Computed values

Within r2SCAN, Zr_Al at the Σ3 (111)[1-10] STGB in CsCl-type NiAl (Al-site substitution at the site of greatest compression, GB area per solute 0.57 nm²) (remark: not checked against measurements) is found to have an E<sub>seg</sub> relative to a substitutional site in bulk NiAl (negative if bound) of 0.15 eV.

Within r2SCAN, Al substituting for Ni at the coincidence interface of NiAl(110) with bcc Ta(110) (one antisite atom per 0.70 nm², matched at 2:3 surface cells, rotated by 0°, Ta strained by 0.1% and 0.1%) (remark: not checked against measurements; an idealized interface, with no sites tried inside the Ta) is found to have an energy of the solute at its most stable segregation site minus that on a substitutional site in bulk NiAl of -0.43 eV.

Cl on the Ni site at the coincidence interface between NiAl(110) and O-terminated α-quartz SiO<sub>2</sub>(0001) (interfacial solute density of one atom per 1.74 nm², 15:8 surface cells in coincidence at 30°, SiO<sub>2</sub> side strained by 2.9% and 0.8%) was studied in PBEsol (remark: not checked against measurements; an idealized interface, with no sites tried inside the SiO2; the partner has distorted; the solute relaxes over 1 Å off that site), where its energy of the solute at its most stable segregation site minus that on a substitutional site in bulk NiAl equals -4.94 eV.